DFT results

- Ga2SeTe2 (Imm2), +2.25% uniaxial strain along [100]: HSE06 (remark: doubtful) hole effective mass (harmonic mean over directions) 0.446 m_e
- Cs2Rb2KCuSb2 (R-3m): PBEsol hole effective mass (harmonic mean over directions) 1.440 m_e
- In2ScN3 (P3m1): LDA hole effective mass (harmonic mean over directions) 0.417 m_e
- C10H4F2O2S (Pnma), at a pressure of 6 GPa: TASK hole effective mass (harmonic mean over directions) 3.014 m_e